DFT results

* Cu_Ga with added H near the a-Al$_2$O$_3$/a-InGaZnO$_4$ interface, z = 1.9 Å into amorphous InGaZnO$_4$, with z = 0 at interface 1: r²SCAN (remark: one site in one model; includes a wider rearrangement of the stack; its depth differs with its charge; not checked against measurements) binding energy of H relative to a free H atom (positive if bound), charge state +2 before and after binding 3.31 eV, binding energy of H relative to a free H atom (positive if bound), charge state +1 before and after binding 5.00 eV, H binding energy with E$_F$ at the valence band edge of a-InGaZnO$_4$ (free-atom reference, positive = bound) 4.04 eV
* oxygen-vacancy–hydrogen complex near the amorphous SiO$_2$/amorphous InGaZnO$_4$ interface (model no. 2), z = 3.4 Å into amorphous InGaZnO$_4$, with z = 0 at interface 2: HISS (remark: one site in one model; the passivant doesn't stay bonded at the defect; includes a wider rearrangement of the stack; not checked against measurements) binding energy of H relative to a free H atom (positive if bound), charge state +1 before and after binding 3.71 eV, E$_b$(H) at E$_F$ = E$_C$ of a-InGaZnO$_4$ (vs. free H atom, E$_b$ > 0 means bound) 2.84 eV
* Sn_Ga with added H near the a-Al$_2$O$_3$/a-InGa$_3$Zn$_2$O$_8$ interface, z = 0.7 Å into amorphous InGa$_3$Zn$_2$O$_8$, with z = 0 at interface 1: HISS (remark: one site in one model; not checked against measurements) binding energy of H relative to a free H atom (positive if bound), charge state +1 before and after binding 2.21 eV, binding energy of H relative to a free H atom (positive if bound), charge state 0 before and after binding 3.62 eV